{"compound": "4H-SiC", "space_group": "P63mc", "system": "Si on C's site next to a vacancy of C, 4H polytype, charge +1, spin 1/2, on the quasi-cubic site of C and the quasi-cubic site of C, about C1 symmetry, nucleus: C with 4 Si at 1.86 to 1.91 Å, 4.96 Å from the atom with the most spin", "method": "DFT-HSE06", "¹³C Fermi contact term a [MHz]": 27.6, "anisotropic ¹³C HFC A_aniso (A∥ = A_iso + 2A_aniso) [MHz]": 4.32, "net unpaired spin inside the atomic Voronoi polyhedron [electrons]": 0.042, "s-projected spin magnetization within the atom's PAW sphere [electrons]": 0.004, "atomic p spin population ρ_p (PAW sphere) [electrons]": 0.023}
{"compound": "C", "space_group": "Fd-3m", "system": "interstitial N, charge 0, spin 1/2, about C2v symmetry, nucleus: C with 4 C at 1.42 to 1.58 Å, 1.42 Å from the atom with the most spin, mean of 2 alike", "method": "DFT-HSE06", "¹³C Fermi contact term a [MHz]": -26.2, "anisotropic ¹³C HFC A_aniso (A∥ = A_iso + 2A_aniso) [MHz]": -1.41, "net unpaired spin inside the atomic Voronoi polyhedron [electrons]": -0.003, "s-projected spin magnetization within the atom's PAW sphere [electrons]": -0.004, "atomic p spin population ρ_p (PAW sphere) [electrons]": -0.018}